formula & space group & case & method & remark & result & experiment \\
\hline
S-doped 2H-MoTe₂ (P63/mmc) with 1% of Te sites substituted (2.6×10²⁰ cm⁻³) & - & layered bulk crystal, periodic neutral dopants, pristine r2SCAN+rVV10 cell, no SOC & TASK on r²SCAN+rVV10 geometries & not checked against measurements & E_V(doped) − E_V(undoped) with the host cores aligned 0.010 eV; spectral weight retained by the valence band edge 99 %; percentage contribution of sulfur to the valence band maximum (VBM) 0.5 %; CBM shift upon doping, with host-core alignment 0.007 eV; unfolded spectral weight of the conduction band minimum 99 %; proportion of the CBM wavefunction residing on S 0.2 % & - \\
outward diffusion of S at the Nb(110) surface & - & 1.6 S atoms/nm², from its most stable site 2.15 to 4.3 Å deep to that up to 2.15 Å deep & r²SCAN+rVV10 on rescaled rev-vdW-DF2 geometries & not checked against measurements & overall energy barrier without zero-point correction 1.72 eV & - \\
β-Si3N4(0001) with 6.0 NH2 and 6.0 NH per nm² & - & band of the N-H stretch of weakly hydrogen-bonded NH bonded to two Si (one mode per cell) at the reacting site after the step Ru(dmbd)(CO)3 → Ru(dmbd)(CO)2* + CO (dmbd = 2,3-dimethylbutadiene), 1.5 nm² cell & rev-vdW-DF2 & not checked against measurements; the product may have lower forms & IR intensity per cell with the field normal to the surface 5.1 km/mol & - \\
amorphous In-Zn oxide (In:Zn = 2:1) & - & O atom (bonded to 4 Zn at 1.91 to 2.29 Å), defect-free, quenched sample 8 & r²SCAN with semicore states & such values missed their lab check; a learned potential made the glass & ¹⁷O NMR quadrupolar coupling parameter C_Q 1.75 MHz & - \\
gaseous Mg(tBu)2 & - & name: bis(tert-butyl)magnesium & binary-encounter-Bethe (BEB) theory on Hartree-Fock orbitals with an ωB97M-V threshold & not checked against measurements & electron kinetic energy at the ionisation cross-section peak (E_peak) 70 eV & - \\
inward diffusive transport of N at the mixed Co–Si termination of CoSi(100) & - & 1.3 × 10¹⁴ N atoms/cm², migration from the most favorable site no deeper than 2.15 Å to the most favorable one 2.15–4.3 Å deep & r²SCAN+rVV10 on rescaled rev-vdW-DF2 geometries & not checked against measurements; the slab may have a lower magnetic state; a lower route may have been missed & overall energy barrier without zero-point correction 1.93 eV & - \\
Fe & Im3̄m, No. 229 & shear plane (110), shear direction [001], remaining stresses zero & DFT-PBEsol & - & small-strain shear modulus 134 GPa & - \\
CrSi2 & P6222 & (0001) surface, C40 structure, 18.9 Å slab, relaxed in the 1×1 cell, cut between atomic planes 2.10 Å apart, with Cr and Si outermost on both sides & DFT (r2SCAN) & - & workfunction 4.3 eV & CrSi2 (P6222): work function = 3.7 eV \\
w-ZnO with 4.17% Hf and 4.17% compensating vacancies on the cation sublattice & - & zero stress, single Zn₄₄Hf₂O₄₈ SQS, homogeneous polarization switching via the nonpolar h-BN-like phase & HSE06 on r²SCAN+rVV10 geometries & not checked against measurements & ferroelectric switching barrier 87.3 meV per formula unit & - \\
BN & F-43m & vanadium (V, which isn't a vacancy) on B's site, charge 0, spin 1, about Td symmetry, nucleus: N with 4 B at 1.54 to 1.57 Å, 3.98 Å from the atom with the most spin, mean of 12 alike & r²SCAN on HSE06 geometries & - & ¹⁴N nuclear quadrupole coupling constant -0.37 MHz; net unpaired spin inside the atomic Voronoi polyhedron 0.001 electrons & - \\
substitutional niobium (Nb_Hf) near the interface in an amorphous HfO₂-on-InGaZn₄O₇ stack, both layers amorphous & - & interface 1, depth 0.8 Å into a-HfO₂, 5 oxygen neighbors & hybrid DFT (HSE06) & one site in one model & spin-only total magnetic moment of the supercell, charge state +1 0.00 Bohr magnetons; nearest-neighbour distance of the Nb atom (Nb–O), q = +1 1.837 Å; IAO partial charge on Nb (charge state +1) 1.81 e & - \\
monoclinic HfO₂ & P2₁/c, No. 14 & (Sr_Hf–V_O) defect complex, O site in a shell of 3 Hf, mean radius 2.08 Å, charge states 0 and -1 with net moments of 0 μB and 1 μB respectively & DFT (r2SCAN) & this method missed its lab check & (0/-) acceptor level above the valence band 3.55 eV; (0/-) acceptor level below the conduction band 1.03 eV & - \\